We ran rev-vdW-DF2 on the reaction Ru(tmm)(CO)3(g) + 11/3 O3(g) → Ru(s) + 4 CO2(g) + 3 CO(g) + 3 H2O(g) (tmm: trimethylenemethane) (remark: this method missed its lab check, putting depositions too far uphill) and found that its reaction energy (electronic) is -25.57 eV, its Gibbs free energy of reaction at 200 °C and 1 bar partial pressure of each gas is -29.15 eV, its Gibbs free energy of reaction at 300 °C and 1 bar partial pressure of each gas is -29.90 eV and its Gibbs free energy of reaction at 400 °C and 1 bar partial pressure of each gas is -30.64 eV. We ran rev-vdW-DF2 on the reaction Mo((CH3)3CN)2Cl2(g) + 2 SiH(CH3)3(g) → Mo(s) + 2 SiCl(CH3)3(g) + 2 CH3C(CH2)CH3(g) + 2 H2(g) + N2(g) (remark: this method missed its lab check, putting depositions too far uphill) and found that its reaction energy (electronic) is 0.89 eV, its Gibbs free energy of reaction at 200 °C and 1 bar partial pressure of each gas is -2.24 eV, its Gibbs free energy of reaction at 300 °C and 1 bar partial pressure of each gas is -2.80 eV and its Gibbs free energy of reaction at 400 °C and 1 bar partial pressure of each gas is -3.36 eV. We ran rev-vdW-DF2 on the reaction Ir(CH2CHCHCH2)Cp(g) + 3 CH3OH(g) → Ir(s) + 9/2 C2H2(g) + 3 CO(g) + 7 H2(g) (remark: this method missed its lab check, putting depositions too far uphill) and found that its reaction energy (electronic) is 13.60 eV, its Gibbs free energy of reaction at 200 °C and 1 bar partial pressure of each gas is 4.67 eV, its Gibbs free energy of reaction at 300 °C and 1 bar partial pressure of each gas is 3.21 eV and its Gibbs free energy of reaction at 400 °C and 1 bar partial pressure of each gas is 1.72 eV. When the reaction Rh(EtCp)(cod)(g) + 9/4 (CH3)3CNH2(g) → Rh(s) + 87/8 C2H4(g) + 9/4 HCN(g) (cod: 1,5-cyclooctadiene) is calculated with r²SCAN+rVV10//rev-vdW-DF2 (remark: this method missed its lab check, putting depositions too far uphill), the reaction energy (electronic) is 13.07 eV, the Gibbs free energy of reaction at 200 °C and 1 bar partial pressure of each gas is 3.99 eV, the Gibbs free energy of reaction at 300 °C and 1 bar partial pressure of each gas is 2.31 eV and the Gibbs free energy of reaction at 400 °C and 1 bar partial pressure of each gas is 0.65 eV.